Simulation summary

Calculations on a neutral Mg atom on Ga's site in clean GaN(10-10) (1.32 nm² cell) with r2SCAN+rVV10 (remark: this method missed its lab check; a carrier lies partly on the slab's underside; may include the trapping of the dopant's carrier) yield a segregation energy from the sixth atomic layer to the top atomic layer (negative if favourable) of -1.19 eV, a segregation energy from the sixth atomic layer to the second atomic layer (negative if favourable) of 0.03 eV, a segregation energy from the sixth atomic layer to the third atomic layer (negative if favourable) of -0.38 eV and a segregation energy from the sixth atomic layer to the fourth atomic layer (negative if favourable) of -0.08 eV.